Simulation summary

With PBE, we obtain for Li2PTaO6 in R3 (remark: without LO-TO splitting) a highest optical phonon frequency at Γ of 783 cm-1. With SevenNet-0 (machine-learned potential), we obtain for TiWCoAl3 in Amm2 (remark: doubtful: it relaxed to a cell whose proportions differ from the given one's by over 8%; without LO-TO splitting) a highest optical phonon frequency at Γ of 341 cm-1. Calculations on HfSSe in P3m1 with LDA yield an elastic stiffness c33 of 56.54 GPa and an elastic stiffness c44 of 17.24 GPa. With PBE, we obtain for brookite TiO₂ (+1.5% biaxial strain in the (100) plane) a length of lattice vector a of 5.096 Å, a lattice parameter b of 9.398 Å, a unit cell dimension c of 5.587 Å, a density of 3.965 g/cc, a mean nearest-neighbour (NN) spacing of 1.882 Å and a shortest center-to-vertex distance in the Ti coordination polyhedron of 1.862 Å. When TiO2 (oP24, Pbca) is measured, a = 9.19 Å (on the paper's own axes). When unstrained TiO2 (brookite, Pbca) is measured, the density is 4.1 g/cm³ (mineral specific gravity). Calculations on Ni₂PtFe in Pmm2 with PBEsol yield a largest Fe–ligand distance in the first coordination shell of 2.646 Å. With PBEsol, we obtain for NbAlBa₃O₇ in I4mm (on the lattice of Sr3AlNbO7) a mean nearest-neighbour (NN) spacing of 2.081 Å and an average Ba-site bond length (first coordination sphere) of 2.677 Å. With r2SCAN, we obtain for Sn₅C₄Ge in Imm2 a density of 6.534 g/cc, a mean nearest-neighbour (NN) spacing of 2.238 Å, a length of lattice vector a of 3.694 Å, a lattice parameter b of 18.72 Å, a unit cell dimension c of 5.250 Å and an average Sn-site bond length (first coordination sphere) of 2.222 Å. Calculations on Zn₃S₂Se in Cc (-0.8% uniaxial strain along [100]) with LDA yield a largest Zn–ligand distance in the first coordination shell of 2.397 Å and an average strain perpendicular to the loading direction of 0.244 %.